DFT results

According to GGA-PBEsol, ordered Ga₀.₆₂₅Al₀.₃₇₅N (No. 8) has a distance from nitrogen to the closest atom in its first coordination shell of 1.891 angstrom and a largest N–ligand distance in the first coordination shell of 1.958 angstrom.
At the GGA-PBEsol level, ZnGeN₂ (No. 160) (remark: doubtful) shows a distance from nitrogen to the closest atom in its first coordination shell of 1.780 angstrom.